With r2SCAN, we obtain for a missing Si atom near the interface of SiO2 on the polar faces of 4H-SiC (0.7 Å into the 4H-SiC from interface 1, the Si face, (0001), of 4H-SiC against SiO2, at a site bonded to 3 C + 1 O) (remark: one site in one model; not converged with the cell's size; the same calculation in HSE06 missed its lab check) a transition level above valence band of 4H-SiC (-2/-3) of 2.46 eV. With RPBE//rev-vdW-DF2, we obtain for the surface reaction SiH2F2_ads → SiH2F_ads + F_ads on single-crystal Rh(211) (remark: it probably has a faster way to split; only an estimate, as no saddle converged; a reactant or product has no intact minimum) an energy of the transition state relative to the gas-phase reactant of -0.13 eV. Calculations on e + RhH(OAc)2 → OAc + RhH(OAc)+ + 2e (dissociative ionization, gas phase) with PBE0-D3(BJ)//ωB97X-D3(BJ) (remark: not checked against measurements) yield a thermochemical threshold energy at 0 K of 11.82 eV. Calculations on gaseous CrO2Cl⁻ (triplet, anion of: chlorodioxochromium) with ωB97X-D3(BJ) yield a harmonic wavenumber (mode 1 of 6 in ascending order) of 166 cm-1, a harmonic wavenumber (mode 2 of 6 in ascending order) of 182 cm-1, a harmonic wavenumber (mode 3 of 6 in ascending order) of 275 cm-1, a harmonic wavenumber (mode 4 of 6 in ascending order) of 402 cm-1, a harmonic wavenumber (mode 5 of 6 in ascending order) of 1006 cm-1 and a harmonic wavenumber (mode 6 of 6 in ascending order) of 1007 cm-1.